PX-phase PbTiO3, ε_biax = +3% in the (001) plane; PBE; elastic strain energy 5.220 meV atom⁻¹; mean biaxial stress (tension positive) 1.966 GPa
Al8P3As5 (#160), ε_biax = +2% in the (0001) plane; PET-OMAD-S (machine-learned potential); elastic strain energy 8.472 meV atom⁻¹; mean biaxial stress (tension positive) 3.002 GPa
C54 TiSi2 (Fddd), +1.2% uniaxial strain along [010]; PET-MAD-S 1.6 (machine-learned potential); elastic strain energy 1.592 meV atom⁻¹; uniaxial normal stress (compression negative) 3.000 GPa
VGe3 (#223), ε = +1.5% along [111], all other strain components zero; CHGNet 0.3.0 (machine-learned potential); elastic strain energy -25.60 meV atom⁻¹; uniaxial normal stress (compression negative) -6.474 GPa